Simulation summary

hybrid DFT (HSE06) predicts that H interstitial near the m-HfO<sub>2</sub>(001)/a-SiO<sub>2</sub> interface (0.5 Å from interface 1 in a-SiO<sub>2</sub>, bonded to 1 O for q = +1 and to 2 Hf for q = -1) (remark: one site in one model; its depth differs with its charge; this method missed its lab check) has a Fermi level above the monoclinic HfO<sub>2</sub> VBM at which charge states +1 and -1 have equal formation energy of 4.30 eV, an energy of the monoclinic HfO<sub>2</sub> CBM above the (+1/-1) defect transition level of 1.38 eV, a thermodynamic charge-state transition energy (+1/-1) measured from the valence band top of amorphous SiO<sub>2</sub> of 4.84 eV and a conduction band minimum of amorphous SiO<sub>2</sub> minus the (+1/-1) charge transition level of 2.63 eV.